Computed values

amorphous In-Ga-Zn oxide (In:Ga:Zn = 1:1:2), Zn atom (neighbours O at 2.01, 2.03 and 2.07 Å; H at 1.65 Å; nearest metal Zn at 2.63 Å; 1.65 Å from the defect) at an O vacancy holding one H (charge -1; as H on metal; the missing O was bonded to 1 In and 2 Zn; nearest metals Zn at 1.9 Å, Zn at 2.3 Å, Zn at 2.9 Å, In at 2.9 Å and Zn at 3.3 Å) by LAK ΔSCF on r²SCAN geometries (remark: not checked against measurements; a learned potential made the glass; it may ionize in a larger cell; metals trap two of the electrons, and in HSE06 such forms are almost never as stable as charge +1; includes a lasting rearrangement of the glass; without the cell's charged background, about 0.2 eV higher per unit of positive charge) => Zn 2p chemical shift in binding energy, referenced to the average of all Zn sites in the defect-free film 0.49 eV
amorphous SiO2 on amorphous InGaZnO4, Zn atom (bonded to 4 O at 1.91 to 2.10 Å; 2.7 Å from the defect's centre; 0.4 Å into the amorphous InGaZnO4 from the interface) at an O vacancy with added 2 H (charge +4; 0.8 Å into the amorphous SiO2 from the interface) in a stack by HSE06 ΔSCF (remark: atoms' shifts narrowly missed their lab check; one small model of the interface; includes a wider rearrangement of the stack; the passivant doesn't stay bonded at the defect) => ΔEB(Zn 2p) relative to the same atom in the defect-free system 1.28 eV
amorphous InGaZnO4 (cooled at 3 K/ps), Zn atom (with a share of the trapped electrons; neighbours O at 1.98, 2.01 and 2.08 Å; nearest metal Ga at 2.50 Å; 1.42 Å from the defect) at an O vacancy holding one H (charge -1; as H on metal; the missing O was bonded to 2 Ga and 1 Zn; nearest metals Zn at 1.4 Å, Ga at 1.4 Å, Ga at 2.0 Å, Zn at 3.4 Å and Zn at 3.7 Å) by LAK ΔSCF on r²SCAN geometries (remark: not checked against measurements; a learned potential made the glass; it may ionize in a larger cell; metals trap two of the electrons, and in HSE06 such forms are almost never as stable as charge +1; without the cell's charged background, about 0.2 eV higher per unit of positive charge) => Zn 2p chemical shift in binding energy, referenced to the average of all Zn sites in the defect-free film -0.38 eV
amorphous oxide of In and Zn in the atomic ratio 1:3, Zn atom (neighbours O at 1.94, 1.97, 1.99 and 2.09 Å; nearest metal Zn at 2.94 Å; 2.28 Å from the defect) at interstitial H (charge +1; as a hydroxyl; nearest metals Zn at 2.3 Å, Zn at 2.3 Å, Zn at 2.5 Å, Zn at 2.5 Å and In at 2.6 Å) by HSE06 ΔSCF on r²SCAN geometries (remark: not checked against measurements; a learned potential made the glass; without the cell's charged background, about 0.2 eV higher per unit of positive charge) => Zn 2p chemical shift in binding energy, referenced to the average of all Zn sites in the defect-free film 0.39 eV
amorphous In-Zn oxide (In:Zn = 1:5), Zn atom (with a share of the trapped electrons; neighbours O at 1.95 and 2.03 Å; H at 1.78 Å; nearest metal Zn at 2.42 Å; 1.78 Å from the defect) at an O vacancy holding one H (charge -1; as H on metal; the missing O was bonded to 4 Zn; nearest metals Zn at 1.8 Å, Zn at 1.9 Å, Zn at 2.2 Å, Zn at 2.8 Å and Zn at 3.4 Å) by HSE06 ΔSCF on r²SCAN geometries (remark: not checked against measurements; a learned potential made the glass; it may ionize in a larger cell; metals trap two of the electrons, and in HSE06 such forms are almost never as stable as charge +1; without the cell's charged background, about 0.2 eV higher per unit of positive charge) => Zn 2p chemical shift in binding energy, referenced to the average of all Zn sites in the defect-free film 0.60 eV
amorphous indium gallium zinc oxide with an atomic ratio of In:Ga:Zn = 2:1:1, Zn atom (with a share of the trapped electrons; neighbours O at 1.92 and 1.95 Å; nearest metal Ga at 2.45 Å; 1.55 Å from the defect) at an O vacancy (charge 0; the missing O was bonded to 1 In, 1 Ga and 1 Zn; nearest metals Zn at 1.5 Å, Ga at 1.7 Å, In at 2.1 Å, Ga at 2.9 Å and Zn at 3.5 Å) by LAK ΔSCF on r²SCAN geometries (remark: not checked against measurements; a learned potential made the glass) => Zn 2p chemical shift in binding energy, referenced to the average of all Zn sites in the defect-free film 0.48 eV
wurtzite ZnO (P6₃mc), pair made of a missing O atom and a Cu substitutional on Zn, charge -1, atom: Zn with 3 O at 2.01 to 2.02 Å and 1 Cu at 2.52 Å, 1.7 Å from the defect by r²SCAN ΔSCF (remark: such values missed their lab check, which had only other elements) => Zn 2p core-level shift relative to the perfect crystal -0.17 eV, initial-state term of ΔEB(Zn 2p) (defective minus perfect crystal) 0.46 eV, final-state contribution to the Zn 2p core-level shift relative to the perfect crystal -0.63 eV
amorphous indium gallium zinc oxide with an atomic ratio of In:Ga:Zn = 5:1:3, Zn atom (neighbours O at 1.93, 1.97, 2.01 and 2.02 Å; nearest metal In at 3.05 Å; 2.17 Å from the defect) at interstitial H (charge +1; as a hydroxyl; nearest metals Zn at 2.2 Å, Ga at 2.5 Å, In at 2.7 Å, In at 2.7 Å and In at 2.7 Å) by HSE06 ΔSCF on r²SCAN geometries (remark: not checked against measurements; a learned potential made the glass; the structure isn't a minimum in HSE06; without the cell's charged background, about 0.2 eV higher per unit of positive charge) => Zn 2p chemical shift in binding energy, referenced to the average of all Zn sites in the defect-free film 0.27 eV
amorphous oxide of Ga and Zn in the atomic ratio 1:5, Zn atom (neighbours O at 1.89, 1.93 and 1.99 Å; H at 1.81 Å; nearest metal Zn at 3.01 Å; 1.76 Å from the defect) at an O vacancy holding one H (charge -1; as H on metal; the missing O was bonded to 4 Zn; nearest metals Zn at 1.8 Å, Zn at 1.8 Å, Zn at 2.2 Å, Zn at 2.7 Å and Zn at 3.3 Å) by r²SCAN ΔSCF (remark: not checked against measurements; a learned potential made the glass; metals trap two of the electrons, and in HSE06 such forms are almost never as stable as charge +1; without the cell's charged background, about 0.2 eV higher per unit of positive charge) => Zn 2p chemical shift in binding energy, referenced to the average of all Zn sites in the defect-free film 0.32 eV
amorphous In-Ga-Zn oxide (In:Ga:Zn = 3:1:2), Zn atom (neighbours O at 1.97, 1.99, 2.08 and 2.18 Å; H at 1.78 Å; nearest metal Zn at 2.82 Å; 1.78 Å from the defect) at interstitial H (charge -1; as H on metal; nearest metals Zn at 1.8 Å, In at 1.8 Å, Ga at 2.3 Å, Zn at 2.6 Å and In at 3.5 Å) by r²SCAN ΔSCF (remark: not checked against measurements; a learned potential made the glass; usually not the lowest form at this charge; without the cell's charged background, about 0.2 eV higher per unit of positive charge) => Zn 2p chemical shift in binding energy, referenced to the average of all Zn sites in the defect-free film 0.21 eV
amorphous oxide of Ga and Zn in the atomic ratio 1:2, Zn atom (with a share of the trapped electrons; neighbours O at 2.08, 2.10, 2.14 and 2.20 Å; nearest metal Zn at 2.52 Å; 4.44 Å from the defect) at interstitial H (charge -1; as a hydroxyl; nearest metals Ga at 2.4 Å, Zn at 2.5 Å, Zn at 2.5 Å, Zn at 2.6 Å and Zn at 3.0 Å) by LAK ΔSCF on r²SCAN geometries (remark: not checked against measurements; a learned potential made the glass; it may ionize in a larger cell; metals trap two of the electrons, and in HSE06 such forms are almost never as stable as charge +1; without the cell's charged background, about 0.2 eV higher per unit of positive charge) => Zn 2p chemical shift in binding energy, referenced to the average of all Zn sites in the defect-free film -0.47 eV
amorphous indium gallium zinc oxide with an atomic ratio of In:Ga:Zn = 1:3:6, Zn atom (with a share of the trapped electrons; neighbours O at 1.99, 2.00 and 2.07 Å; nearest metal Zn at 2.50 Å; 1.88 Å from the defect) at an O vacancy (charge 0; the missing O was bonded to 1 Ga and 3 Zn; nearest metals Zn at 1.5 Å, Zn at 1.6 Å, Zn at 1.9 Å, Ga at 2.6 Å and Zn at 3.1 Å) by r²SCAN ΔSCF (remark: not checked against measurements; a learned potential made the glass; includes a lasting rearrangement of the glass) => Zn 2p chemical shift in binding energy, referenced to the average of all Zn sites in the defect-free film -0.16 eV